Within r²SCAN+rVV10, CsBi2CdO6 [P2] (non-spin-polarized) is found to have a bulk modulus of 43 GPa.
Within r²SCAN, KCaCo4As4 [P4/mmm] is found to have a bulk modulus of 54 GPa.
Within r²SCAN, HgPt2Se3 [P-3m1] is found to have a bulk modulus of 62 GPa.
Within r²SCAN, V2C [Pbcn] is found to have a bulk modulus of 260 GPa.
NiWN2 [P6_3/mmc] was studied in r²SCAN, where its bulk modulus equals 300 GPa.
Li2NdSn [Fm-3m] was studied in r²SCAN, where its bulk modulus equals 49 GPa.
Within r²SCAN+rVV10, Rb3Mg2HgBi3 [Cmme] is found to have a bulk modulus of 20 GPa.
Within r²SCAN, Mg3Mo2B6 [Cmmm] is found to have a bulk modulus of 167 GPa.
Within r²SCAN, NaReN2 [P63/mmc] is found to have a bulk modulus of 198 GPa.
Within r²SCAN, Pd2PtGa [P4/mbm] is found to have a bulk modulus of 191 GPa.
Li3AlN2 [I-42d] was studied in PBE, where its bulk modulus equals 103 GPa.
Within r²SCAN, ZrTaS3 [P6_322] is found to have a bulk modulus of 100 GPa.
TlBi2O4Br [P4/mmm] was studied in r²SCAN+rVV10, where its bulk modulus equals 77 GPa.
NaAuBr2 [R-3m] was studied in PBE, where its bulk modulus equals 11 GPa.
EuMg2In5 [P4/mmm] was studied in PBE, where its bulk modulus equals 39 GPa.
Within PBE, MgMoN2 [P63/mmc] is found to have a bulk modulus of 245 GPa.